crystal & case & theory & remark & result \\
\hline
TiN(100) (clean surface) & reaction C4H4N* + H2 → pyrrole + H* at a full inhibitor layer of pyrrole (bound by pyrrole → C4H4N* + ½ H2; 3.9 per nm²), in-plane cell area 1.78 nm², pressure of the gas 10 Pa & transition-state theory on r2SCAN+rVV10 & this method missed its lab check on layers' densities and losses; a lower path may exist; includes a rearrangement of the surface & log10 of the net turnover frequency in s⁻¹ at 150 °C, neglecting competing reactions -7.4; log10 of the net turnover frequency in s⁻¹ at 250 °C, neglecting competing reactions -5.5; log10 of the net turnover frequency in s⁻¹ at 350 °C, neglecting competing reactions -4.2; log10 of the net turnover frequency in s⁻¹ at 450 °C, neglecting competing reactions -3.3 \\
a-HfO$_2$ with a surface OH coverage of 6.7 per nm² & reaction O-H* + Hf(NO3)4 → O-Hf(NO3)3* + HNO3 at a full inhibitor layer of bis(dimethylamino)dimethylsilane (bound by SiMe2(NMe2)2 + H* → SiC4H12N* + C2H7N; 1.7 per nm²), in-plane cell area 1.19 nm², pressure of the gas 10 Pa & transition-state theory on optB88-vdW//r2SCAN+rVV10 & not checked against measurements; an unconfirmed saddle; one patch of a glass that a learned potential made; with estimated vibrations & log10 of the net turnover frequency in s⁻¹ at 150 °C, neglecting competing reactions 4.1; log10 of the net turnover frequency in s⁻¹ at 250 °C, neglecting competing reactions 4.0; log10 of the net turnover frequency in s⁻¹ at 350 °C, neglecting competing reactions 3.8 \\
Cu$_2$O(100) with 5.6 bridging OH/nm² (model of native copper oxide) & reaction C2H5O* + H2O → EtOH + OH* at a full inhibitor layer of ethanol (bound by EtOH + OH* → C2H5O* + H2O; 5.6 per nm²), in-plane cell area 1.43 nm², pressure of the gas 10 Pa & transition-state theory on r2SCAN+rVV10 & this method missed its lab check on layers' densities and losses & log10 of the net turnover frequency in s⁻¹ at 150 °C, neglecting competing reactions -5.8; log10 of the net turnover frequency in s⁻¹ at 250 °C, neglecting competing reactions -4.5; log10 of the net turnover frequency in s⁻¹ at 350 °C, neglecting competing reactions -3.6; log10 of the net turnover frequency in s⁻¹ at 450 °C, neglecting competing reactions -2.9 \\
Cu(111) (clean surface) & reaction MoO2(acac)2 → C10H13MoO6* + H* (by C-H scission; MoO2(acac)2 = bis(acetylacetonato)dioxomolybdenum), in-plane cell area 1.48 nm², pressure of the gas 10 Pa & transition-state theory on r2SCAN+rVV10 & this method missed its lab check on sticking probabilities; assumes that the H is carried off; from a constrained structure, not a true saddle; with estimated vibrations & log10 of the net turnover frequency in s⁻¹ at 150 °C, neglecting competing reactions 2.2; log10 of the net turnover frequency in s⁻¹ at 250 °C, neglecting competing reactions 3.7; log10 of the net turnover frequency in s⁻¹ at 350 °C, neglecting competing reactions 4.0; log10 of the net turnover frequency in s⁻¹ at 450 °C, neglecting competing reactions 4.0 \\
methylated amorphous SiO2 (a model of SiOCH), with 2.8 Si-CH3 and 1.4 OH per nm², carrying the product of O-H* + Ru(dmpd)2 → O-Ru(dmpd)* + Hdmpd & reaction Ru(dmpd)* + H2 → RuH(dmpd)* + H* (with that H on an atom that held the fragment), 1.45 nm² cell, gas at 10 Pa & transition-state theory on HSE06-D3(BJ)//r2SCAN+rVV10 & not checked against measurements; one patch of a glass that a learned potential made; the precursor's own reaction is doubtful; the product can fall back, so it assumes a further step that takes 1 s; the slab may have a lower form & log10 of the net turnover frequency in s⁻¹ at 150 °C, neglecting competing reactions -15.6; log10 of the net turnover frequency in s⁻¹ at 250 °C, neglecting competing reactions -14.6; log10 of the net turnover frequency in s⁻¹ at 350 °C, neglecting competing reactions -13.9; log10 of the net turnover frequency in s⁻¹ at 450 °C, neglecting competing reactions -13.5 \\
β-Si$_3$N$_4$(0001) (surface groups per nm²: 6.0 Si-H, 6.0 NH) & reaction N-H* + RuCp2 → N-Ru(C5H5)* + CpH (RuCp2 = bis(cyclopentadienyl)ruthenium), in-plane cell area 1.50 nm², pressure of the gas 10 Pa & transition-state theory on r2SCAN+rVV10 & this method missed its lab check on sticking probabilities; other bonds change too; with estimated vibrations & log10 of the net turnover frequency in s⁻¹ at 150 °C, neglecting competing reactions -29.3; log10 of the net turnover frequency in s⁻¹ at 250 °C, neglecting competing reactions -23.7; log10 of the net turnover frequency in s⁻¹ at 350 °C, neglecting competing reactions -19.9; log10 of the net turnover frequency in s⁻¹ at 450 °C, neglecting competing reactions -17.1 \\
Mo(110) (clean surface) & reaction MoF6 → MoF5* + F* at a full inhibitor layer of aniline (bound by aniline → C6H6N* + ½ H2; 2.6 per nm²), in-plane cell area 1.54 nm², pressure of the gas 10 Pa & transition-state theory on r2SCAN+rVV10 & not checked against measurements; each molecule is taken to wait as the bound ion; the adsorbed precursor is ionized, so this holds only at about one per cell; the inhibitors move aside, over an unknown barrier; the product can fall back, so it assumes a further step that takes 1 s; with estimated vibrations & log10 of the net turnover frequency in s⁻¹ at 250 °C, neglecting competing reactions -2.0; log10 of the net turnover frequency in s⁻¹ at 400 °C, neglecting competing reactions -1.7; log10 of the net turnover frequency in s⁻¹ at 550 °C, neglecting competing reactions -1.6 \\
hydroxylated rutile SnO$_2$(110) surface, terminal OH density 4.7 nm⁻² and bridging OH density 4.7 nm⁻² & reaction O-H* + MoO2Cl2 → O-MoO2Cl* + HCl at a full inhibitor layer of (dimethylamino)trimethylsilane (bound by SiMe3(NMe2) + H* → SiC3H9* + C2H7N; 2.3 per nm²), in-plane cell area 1.29 nm², pressure of the gas 10 Pa & transition-state theory on optB88-vdW//r2SCAN+rVV10 & not checked against measurements; from a constrained structure, not a true saddle; sensitive to the slab's thickness; the products lie above the transition state; with estimated vibrations & log10 of the net turnover frequency in s⁻¹ at 250 °C, neglecting competing reactions -6.4; log10 of the net turnover frequency in s⁻¹ at 400 °C, neglecting competing reactions -4.4; log10 of the net turnover frequency in s⁻¹ at 550 °C, neglecting competing reactions -3.2 \\
W(110) (clean surface) & reaction [C4H9S]* + Ta(NtBu)(NMe2)3 → NMe2* + [C4H9S]Ta(NtBu)(NMe2)2 (Ta(NtBu)(NMe2)3 = (tert-butylimido)tris(dimethylamido)tantalum) at a full inhibitor layer of butanethiol (bound by BuSH → C4H9S* + ½ H2; 6.1 per nm²), less one molecule per cell,, in-plane cell area 1.48 nm², pressure of the gas 10 Pa & transition-state theory on optB88-vdW//r2SCAN+rVV10 & not checked against measurements; from a constrained structure, not a true saddle; the final products' energy is unknown; the reference layer relaxed to a lower form; with estimated vibrations & log10 of the net turnover frequency in s⁻¹ at 150 °C, neglecting competing reactions -69.5; log10 of the net turnover frequency in s⁻¹ at 250 °C, neglecting competing reactions -57.5; log10 of the net turnover frequency in s⁻¹ at 350 °C, neglecting competing reactions -49.4 \\
Ru(0001) (clean surface) & reaction HfCl4 → HfCl4* (between the inhibitors) at a full inhibitor layer of pivalic acid (bound by tBuCOOH → C5H9O2* + ½ H2; 3.8 per nm²), less one molecule per cell,, in-plane cell area 1.57 nm², pressure of the gas 10 Pa & transition-state theory on optB88-vdW//r2SCAN+rVV10 & not checked against measurements; from a constrained structure, not a true saddle; other bonds change too; the inhibitors move aside, over an unknown barrier; the top may be a constrained point on the way into the layer; with estimated vibrations & log10 of the net turnover frequency in s⁻¹ at 350 °C, neglecting competing reactions -1.3 \\
disordered RuO$_2$ layer on Ru(0001), with 3.8 OH per nm² (a model of ruthenium's native oxide) & reaction O-H* + Hf(NMe2)4 → O-Hf(NMe2)3* + HNMe2 (Hf(NMe2)4 = tetrakis(dimethylamido)hafnium) at a full inhibitor layer of acetylacetone (enol) (bound by Hacac + OH* → C5H7O2* + H2O; 2.5 per nm²), in-plane cell area 1.57 nm², pressure of the gas 10 Pa & transition-state theory on rev-vdW-DF2//r2SCAN+rVV10 & not checked against measurements; an upper limit; assumes that the by-product leaves freely; its electronic state is in doubt; one patch of a glass that a learned potential made; the final products' energy is unknown; with estimated vibrations & log10 of the net turnover frequency in s⁻¹ at 150 °C, neglecting competing reactions 1.6; log10 of the net turnover frequency in s⁻¹ at 250 °C, neglecting competing reactions 0.5; log10 of the net turnover frequency in s⁻¹ at 350 °C, neglecting competing reactions -0.3 \\
Co(0001) (clean surface) & reaction [C4H9O3P]H* + MoCl5 → [C4H9O3P]MoCl4* + HCl at a full inhibitor layer of butylphosphonic acid (bound by BuPO3H2 → PC4H10O3* + ½ H2; 5.4 per nm²), less one molecule per cell,, in-plane cell area 1.47 nm², pressure of the gas 10 Pa & transition-state theory on optB88-vdW//r2SCAN+rVV10 & not checked against measurements; an upper limit; assumes that the by-product leaves freely; each molecule is taken to wait as the bound ion; from a constrained structure, not a true saddle; its electronic state is in doubt; the adsorbed precursor is ionized, so this holds only at about one per cell; the final products' energy is unknown; the top may be a constrained point on the way into the layer; with estimated vibrations & log10 of the net turnover frequency in s⁻¹ at 250 °C, neglecting competing reactions -3.5; log10 of the net turnover frequency in s⁻¹ at 400 °C, neglecting competing reactions -2.7; log10 of the net turnover frequency in s⁻¹ at 550 °C, neglecting competing reactions -2.4 \\